At the DFT (PBEsol) level, W3Re (P4/mmm) shows a cell volume per atom of 15.4 Å³/atom.